We ran r2SCAN on a neutral Ga vacancy defect (Vac_{Ga}) (next to 1 N) in Ga5NAs4 [Imm2, orthorhombic] (simulation box of 30 atoms) and found that its maximum host-atom displacement is 0.889 Å.
When neutral H in an interstitial position (H_{i}) in Li2MnTeO6 [C2, monoclinic] (simulation box of 30 atoms) is calculated with r2SCAN, the maximum host-atom displacement is 0.364 Å.
We ran r2SCAN on a neutral H interstitial in ScAl4N5 [Cm] (50-atom cell) and found that its maximum host-atom displacement is 0.151 Å.
We ran r2SCAN on neutral interstitial In (In_{i}) in InAl5As5Sb [Cm, monoclinic] (simulation box of 36 atoms) and found that its maximum host-atom displacement is 0.121 Å.